First-principles data

* CaAgRhH6 (F-43m), neutral silver vacancy (V_{Ag}), 72-atom simulation cell, with respect to the elemental phases: HSE (remark: doubtful: it includes the strain energy of another functional's geometry) defect formation enthalpy ΔH_f 2.5 eV
* La2Fe2Al2C (C2/m), (010) surface, 6.3 Å film: r2SCAN+rVV10 DOS within ~0.2 eV of E_F 0.950 states/eV per atom
* CeAl2Ge2 (P-3m1): r²SCAN DOS within ~0.2 eV of E_F 0.941 states/eV per atom, degree of spin polarisation around E_F 71.57 %, maximum spin magnetic moment on a single atom 1.065 μ_B
* BaAg2SnS3Se (P1): r²SCAN atomic volume 26 Å³ per atom
* Pt2Co2SiGe (P4mm): r²SCAN unit cell dimension a 3.592 Å, unit cell dimension c 6.124 Å
* Ca4Pt8Al5GaSi2 (C2), close pair: GGA-PBEsol DOS within ~0.4 eV of E_F 0.457 states/eV per atom, defect pairing energy (negative when pairing is favourable) 0.003 eV
* (001)-oriented TiRh2 surface (Pnma), thickness t = 15.6 Å: HSE (remark: doubtful: it includes the strain energy of another functional's geometry) surface energy σ 2.4 J m⁻²
* (11-20)-oriented Cu6InSn surface (P-6m2), thickness t = 13.6 Å: HISS calculated E_gap 0.0 eV
* CuSe2Br (P2_1/c), tellurium at the selenium position (Te_{Se}) (site 1 of 2), 1-in-16 replacement: HSE06+D3(BJ) calculated largest spacing between adjacent energy levels near the Fermi level 1.913 eV, calculated highest occupied to lowest unoccupied eigenvalue gap 1.913 eV
* LaRuAsO (P4/nmm), zirconium at the lanthanum position (Zr_{La}), 25% Zr substitution: HSE DOS within ~0.4 eV of E_F 0.133 states/eV per atom
* Sc2ZnAl3 (R-3m), hafnium at the scandium position (Hf_{Sc}), 1-in-8 replacement: DFT-LDA DOS within ~0.4 eV of E_F 0.681 states/eV per atom
* kotulskite (PdTe), (10-10) slab, thickness t = 3.6 Å: r²SCAN DOS within ~0.2 eV of E_F 0.594 states/eV per atom
* TaIrCu4 (F-43m): GGA-PBEsol DOS within ~0.4 eV of E_F 0.371 states/eV per atom
* Ga2SeS (R3m), two-dimensional (2D) nanosheet, thickness of 4 layers: rev-vdW-DF2 calculated E_gap 1.0 eV
* Sc2Pd2Ge3 (P2_1/m), neutral hydrogen at an interstitial site (H_{i}), 28-atom simulation cell: r2SCAN+SOC DOS within ~0.4 eV of E_F 0.410 states/eV per atom
* PtCu3 (Pm-3m): r2SCAN-L DOS within ~0.4 eV of E_F 0.496 states/eV per atom